- adsorbed ZrCl4 on bare Ta(110), molecular adsorption, coverage 0.81 nm⁻²: vdW-DF2 (remark: partly dissociated, with a bond stretched by over 18%) shortest interfacial Zr-Ta bond, adsorbate Zr to substrate Ta 2.65 Å